{"compound": "Na3ScF6", "space_group": "P21/c", "system": "(001) surface, 16.2 Å film", "method": "HISS", "E_vac − E_VBM [eV]": 10.0}
{"compound": "FeNi4Al", "space_group": "C2/m", "system": "(100) surface, 3.8 Å film", "method": "HSE", "magnetic moment per atom [Bohr magnetons per atom]": 1.0}